Task: estimate the r²SCAN molecular dynamics result for one impact of a neutral 25 eV F atom on free-standing SLG (incident along the normal, on a line that passes 1.10 Å from C at the top and 1.11 Å from C at the top, slab at 0 K, depths below the host's highest atom, negative above it) (remark: one trajectory, not a mean).
Answer: projectile kinetic energy Ek at time 35.2 fs 3.21 eV, projectile kinetic energy Ek at time 46.2 fs 2.70 eV, projectile kinetic energy Ek at time 68.6 fs 4.95 eV, projectile kinetic energy Ek at time 77.2 fs 5.08 eV, projectile kinetic energy Ek at time 85.9 fs 4.86 eV and projectile kinetic energy Ek at time 104.3 fs 4.52 eV

Task: estimate the r²SCAN molecular dynamics result for one impact of a neutral 15 eV Ar atom on GaN(0001) covered with ¾ Cl per top-layer Ga (incident along the normal, aimed at a point 0.1 Å from the highest atom, which is Cl, on a line that passes 0.13 Å from Cl 2.1 Å above the top and 0.40 Å from Ga at the top, slab at 0 K, at the moment of the greatest force on the projectile) (remark: the total energy wasn't well conserved; one trajectory, not a mean).
Answer: kinetic energy of the projectile 3.23 eV

Task: estimate the r²SCAN molecular dynamics result for one impact of a neutral 25 eV Ne atom on bare (100) face of Si with tilted dimers in p(2×2) periodicity (incident along the normal, on a line that passes 1.79 Å from Si at the top and 0.84 Å from Si 1.4 Å below the top, slab at 0 K, depths below the host's highest atom, negative above it) (remark: one trajectory, not a mean).
Answer: projectile kinetic energy Ek at time 25.1 fs 14.14 eV, projectile kinetic energy Ek at time 28.5 fs 12.82 eV, projectile kinetic energy Ek at time 50.1 fs 5.99 eV, projectile kinetic energy Ek at time 87 fs 1.67 eV, projectile kinetic energy Ek at time 128.5 fs 2.34 eV and projectile kinetic energy Ek at time 167.9 fs 2.82 eV

Task: estimate the r²SCAN molecular dynamics result for one impact of a neutral 5 eV H atom on adsorbate-free Ru(0001) (incident along the normal, on a line that passes 0.77 Å from Ru at the top and 1.30 Å from Ru 2.0 Å below the top, slab at 0 K, depths below the host's highest atom, negative above it) (remark: one trajectory, not a mean; leaves out the loss to the electrons, which may be larger).
Answer: projectile kinetic energy Ek at time 11.6 fs 6.95 eV, projectile kinetic energy Ek at time 15 fs 6.76 eV, projectile kinetic energy Ek at time 18.4 fs 7.09 eV, projectile kinetic energy Ek at time 24.1 fs 5.20 eV and projectile kinetic energy Ek at time 28.1 fs 4.94 eV

Task: estimate the r²SCAN molecular dynamics result for one impact of a neutral 25 eV Ar atom on hydroxylated alpha-Al₂O₃(0001) (15.3 bridging OH/nm²) (incident along the normal, on a line that passes 1.44 Å from H 0.8 Å above the top and 0.95 Å from O at the top, slab at 0 K, depths below the host's highest atom, negative above it) (remark: the total energy wasn't well conserved; one trajectory, not a mean).
Answer: projectile kinetic energy Ek at time 1.2 fs 25.03 eV, projectile kinetic energy Ek at time 7.1 fs 24.97 eV, projectile kinetic energy Ek at time 13 fs 24.13 eV, projectile kinetic energy Ek at time 19 fs 19.87 eV, projectile kinetic energy Ek at time 22.8 fs 15.10 eV and projectile kinetic energy Ek at time 26.9 fs 10.63 eV

Task: estimate the r²SCAN molecular dynamics result for one impact of a neutral 35 eV Ar atom on adsorbate-free Cu(111) (incident along the normal, aimed at a point 0.1 Å from the middle of the widest gap between the top atoms, on a line that passes 1.36 Å from Cu at the top and 1.47 Å from Cu at the top, slab at 0 K, depths below the host's highest atom, negative above it) (remark: one trajectory, not a mean).
Answer: projectile kinetic energy Ek at time 1 fs 35.03 eV, projectile kinetic energy Ek at time 6 fs 34.93 eV, projectile kinetic energy Ek at time 11 fs 34.55 eV, projectile kinetic energy Ek at time 16.1 fs 32.97 eV, projectile kinetic energy Ek at time 21.4 fs 27.19 eV and projectile kinetic energy Ek at time 26.3 fs 15.94 eV

Q: What does r²SCAN molecular dynamics give for one impact of a neutral 25 eV He atom on adsorbate-free W(100) (incident along the normal, on a line that passes 1.63 Å from W at the top and 1.06 Å from W 1.5 Å below the top, slab at 0 K, depths below the host's highest atom, negative above it) (remark: one trajectory, not a mean)?
A: The projectile kinetic energy Ek at time 379.9 fs is 0.98 eV.

Task: estimate the r²SCAN molecular dynamics result for one impact of a neutral 25 eV Ar atom on hydroxylated monoclinic HfO2(-111), with 2.3 terminal OH and 2.3 bridging OH per nm², after 3.1 exchanges per nm² of OH for Cl (incident along the normal, on a line that passes 0.33 Å from Hf 1.4 Å below the top and 1.66 Å from O 0.9 Å below the top, slab at 0 K, depths below the host's highest atom, negative above it) (remark: one trajectory, not a mean).
Answer: projectile kinetic energy Ek at time 1.2 fs 25.04 eV, projectile kinetic energy Ek at time 7.1 fs 25.07 eV, projectile kinetic energy Ek at time 13 fs 25.06 eV, projectile kinetic energy Ek at time 18.9 fs 24.34 eV, projectile kinetic energy Ek at time 24.9 fs 17.34 eV and projectile kinetic energy Ek at time 30.1 fs 1.62 eV

Task: estimate the r²SCAN molecular dynamics result for one impact of a neutral 50 eV Ar atom on bare α-quartz SiO₂(0001) with surface bonds closed into ≡Si–O–Si≡ bridges (incident along the normal, aimed at a point 0.1 Å from the highest Si atom, on a line that passes 1.57 Å from O at the top and 1.51 Å from O 0.1 Å below the top, slab at 0 K, depths below the host's highest atom, negative above it) (remark: one trajectory, not a mean).
Answer: projectile kinetic energy Ek at time 44.2 fs 2.46 eV, projectile kinetic energy Ek at time 63.8 fs 2.62 eV and projectile kinetic energy Ek at time 81.6 fs 2.61 eV